DFT results

r²SCAN predicts that polar orthorhombic (Pca21) HfO2 with Tb on 6.25% of the cation sites and compensating vacancies on 1.56% of the O sites (stress-free, one quasi-random Hf30Tb2O63 cell) (remark: not checked against measurements) has a Hill average of the bulk modulus, KH of 211 GPa and a modulus of rigidity (Hill average) of 107 GPa. r2SCAN+rVV10 predicts that monoclinic Hf0.25Zr0.75O2, space group P21/c, doped with gallium (12.5% of cation sites) and containing 3.12% compensating oxygen vacancies (fully relaxed, single Zr21Hf7Ga4O62 SQS) (remark: not checked against measurements) has a Hill average of the bulk modulus, KH of 200 GPa and a modulus of rigidity (Hill average) of 87 GPa.